Computed values

1. (100)-oriented orthorhombic SrIn5 surface (#65), 7.0 Å film: HISS work function 3.60 eV